Computed values

compound & space group & system & theory & mean distance to the nearest neighbour [Å] & distance between the film's outermost nuclei [Å] & shortest distance between two atoms [Å] \\
\hline
Hf₂MnB₂ & P4/mbm, no. 127 & (101) face, 4.4 Å thick & GGA-PBEsol & 2.071 & 3.393 & 1.782 \\